Task: estimate the B2GP-PLYP-D3(BJ)//ωB97X-D3(BJ) result for gaseous MnBr(CO)3⁻ (doublet, anion of: bromotricarbonylmanganese) (remark: spin-contaminated).
Answer: electronic energy difference E(quartet) − E(doublet) 1.08 eV

Q: What does r2SCAN-D4//ωB97X-D3(BJ) give for gaseous Mo(CO)2(NH3)⁻ (doublet, anion of: amminedicarbonylmolybdenum)?
A: The electronic energy difference E(quartet) − E(doublet) is 0.19 eV.

Q: What does r2SCAN-D4//ωB97X-D3(BJ) give for gaseous IrHCl (name: chlorohydridoiridium)?
A: The electronic energy difference E(quartet) − E(doublet) is 0.13 eV.

Q: What does ωB97M-V//ωB97X-D3(BJ) give for gaseous TaCl2(NMe2)⁻ (doublet, anion of: dichloro(dimethylamido)tantalum) (remark: a ground state's spin is unsure)?
A: The electronic energy difference E(quartet) − E(doublet) is 0.12 eV.

Q: What does B2GP-PLYP-D3(BJ)//ωB97X-D3(BJ) give for gaseous FeCpEt(CO)⁻ (doublet, rearranged, anion of: carbonyl(cyclopentadienyl)(ethyl)iron) (remark: spin-contaminated)?
A: The electronic energy difference E(quartet) − E(doublet) is 0.08 eV.

Task: estimate the PBE0-D3(BJ)//ωB97X-D3(BJ) result for gaseous OsBr4⁺ (doublet, cation of: osmium tetrabromide).
Answer: electronic energy difference E(quartet) − E(doublet) 0.16 eV

Task: estimate the ωB97M-V//ωB97X-D3(BJ) result for gaseous Mo(C2H4)(CO)2⁻ (doublet, anion of: dicarbonyl(ethylene)molybdenum).
Answer: electronic energy difference E(quartet) − E(doublet) 0.25 eV

Task: estimate the PBE0-D3(BJ)//ωB97X-D3(BJ) result for gaseous MoCpMe(CO)⁻ (doublet, anion of: carbonyl(cyclopentadienyl)(methyl)molybdenum).
Answer: electronic energy difference E(quartet) − E(doublet) 0.37 eV

Q: What does r2SCAN-D4//ωB97X-D3(BJ) give for gaseous W(CO)3⁺ (doublet, cation of: tricarbonyltungsten)?
A: The electronic energy difference E(quartet) − E(doublet) is 0.43 eV.

Task: estimate the PBE0-D3(BJ)//ωB97X-D3(BJ) result for gaseous Mo(CO)2(N2)⁻ (doublet, anion of: dicarbonyl(dinitrogen)molybdenum).
Answer: electronic energy difference E(quartet) − E(doublet) 0.40 eV

Q: What does r2SCAN-D4//ωB97X-D3(BJ) give for gaseous TaF(NH2) (name: amidofluorotantalum) (remark: a ground state's spin is unsure)?
A: The electronic energy difference E(quartet) − E(doublet) is -0.01 eV.

Task: estimate the B2GP-PLYP-D3(BJ)//ωB97X-D3(BJ) result for gaseous Ru(Me-amd)(CO) (name: carbonyl(N,N'-dimethylacetamidinato)ruthenium).
Answer: electronic energy difference E(quartet) − E(doublet) 0.44 eV

Q: What does r2SCAN-D4//ωB97X-D3(BJ) give for gaseous Ni(O2CH)2⁺ (doublet, cation of: bis(formato)nickel)?
A: The electronic energy difference E(quartet) − E(doublet) is 1.32 eV.

Q: What does B2GP-PLYP-D3(BJ)//ωB97X-D3(BJ) give for gaseous RhCl(NH2) (name: amidochlororhodium) (remark: a ground state's spin is unsure)?
A: The electronic energy difference E(quartet) − E(doublet) is 0.04 eV.

Q: What does B2GP-PLYP-D3(BJ)//ωB97X-D3(BJ) give for gaseous RhF3⁻ (doublet, anion of: rhodium trifluoride) (remark: a ground state's spin is unsure)?
A: The electronic energy difference E(quartet) − E(doublet) is -0.04 eV.

Q: What does ωB97M-V//ωB97X-D3(BJ) give for gaseous WO2⁻ (doublet, anion of: tungsten dioxide)?
A: The electronic energy difference E(quartet) − E(doublet) is 0.17 eV.

Q: What does r2SCAN-D4//ωB97X-D3(BJ) give for gaseous FeCpCl(CO)2⁻ (doublet, anion of: dicarbonylchloro(cyclopentadienyl)iron)?
A: The electronic energy difference E(quartet) − E(doublet) is 0.69 eV.

Task: estimate the B2GP-PLYP-D3(BJ)//ωB97X-D3(BJ) result for gaseous RuCpEt⁻ (doublet, anion of: (cyclopentadienyl)(ethyl)ruthenium).
Answer: electronic energy difference E(quartet) − E(doublet) 0.81 eV

Q: What does ωB97M-V//ωB97X-D3(BJ) give for gaseous RhO(OH)⁺ (doublet, cation of: hydroxooxorhodium)?
A: The electronic energy difference E(quartet) − E(doublet) is 0.42 eV.

Task: estimate the PBE0-D3(BJ)//ωB97X-D3(BJ) result for gaseous Mo(PhEt)(CO)2⁺ (doublet, cation of: dicarbonyl(ethylbenzene)molybdenum).
Answer: electronic energy difference E(quartet) − E(doublet) 0.32 eV

Q: What does r2SCAN-D4//ωB97X-D3(BJ) give for gaseous RuHCl3⁺ (doublet, rearranged, cation of: trichlorohydridoruthenium) (remark: a ground state's spin is unsure)?
A: The electronic energy difference E(quartet) − E(doublet) is -0.48 eV.

Q: What does PBE0-D3(BJ)//ωB97X-D3(BJ) give for gaseous NiH(acac)⁺ (doublet, cation of: (acetylacetonato)hydridonickel)?
A: The electronic energy difference E(quartet) − E(doublet) is 0.26 eV.

Task: estimate the B2GP-PLYP-D3(BJ)//ωB97X-D3(BJ) result for gaseous W(CO)3(N2)⁺ (doublet, cation of: tricarbonyl(dinitrogen)tungsten).
Answer: electronic energy difference E(quartet) − E(doublet) 0.47 eV

Task: estimate the B2GP-PLYP-D3(BJ)//ωB97X-D3(BJ) result for gaseous RhF3⁺ (doublet, cation of: rhodium trifluoride) (remark: a ground state's spin is unsure).
Answer: electronic energy difference E(quartet) − E(doublet) 0.03 eV

Q: What does r2SCAN-D4//ωB97X-D3(BJ) give for gaseous Zr(OtBu) (name: (tert-butoxo)zirconium)?
A: The electronic energy difference E(quartet) − E(doublet) is 0.08 eV.

Q: What does r2SCAN-D4//ωB97X-D3(BJ) give for gaseous TiF(NMe2)⁻ (doublet, anion of: (dimethylamido)fluorotitanium)?
A: The electronic energy difference E(quartet) − E(doublet) is 0.17 eV.

Task: estimate the ωB97M-V//ωB97X-D3(BJ) result for gaseous Mo(C2H4)(CO)2⁺ (doublet, cation of: dicarbonyl(ethylene)molybdenum) (remark: a ground state's spin is unsure).
Answer: electronic energy difference E(quartet) − E(doublet) 0.02 eV

Task: estimate the B2GP-PLYP-D3(BJ)//ωB97X-D3(BJ) result for gaseous Ti(NMe2)2⁻ (doublet, anion of: bis(dimethylamido)titanium) (remark: spin-contaminated).
Answer: electronic energy difference E(quartet) − E(doublet) 0.32 eV

Task: estimate the r2SCAN-D4//ωB97X-D3(BJ) result for gaseous NiF(dmamp)⁺ (doublet, cation of: (1-dimethylamino-2-methyl-2-propoxo)fluoronickel).
Answer: electronic energy difference E(quartet) − E(doublet) 0.87 eV

Task: estimate the ωB97M-V//ωB97X-D3(BJ) result for gaseous Zr(NEt2) (name: (diethylamido)zirconium) (remark: a ground state's spin is unsure).
Answer: electronic energy difference E(quartet) − E(doublet) 0.29 eV

Q: What does ωB97M-V//ωB97X-D3(BJ) give for gaseous RuCl2(NH2) (name: amidodichlororuthenium)?
A: The electronic energy difference E(quartet) − E(doublet) is 0.18 eV.

Task: estimate the ωB97M-V//ωB97X-D3(BJ) result for gaseous Rh(O)H⁻ (doublet, anion of: hydridooxorhodium) (remark: a ground state's spin is unsure).
Answer: electronic energy difference E(quartet) − E(doublet) 0.05 eV